model SiOCH: methylated a-SiO2, 2.8 Si-CH3 nm⁻², 1.4 OH nm⁻², diethyl disulfide adsorbed, 1.45 nm² supercell
functional: optB88-vdW//r2SCAN+rVV10
remark: not checked against measurements; one patch of a glass that a learned potential made; the slab may have a lower form
molecular adsorption energy (negative if bound): -0.96 eV